Simulation summary

- monoclinic Bi4Se4I3Cl (Pm): PBEsol (remark: doubtful: the cell and its end members may not have kept one structure) energy of mixing from BiSeI and BiSeCl in the Pnma structure 7.050 meV/atom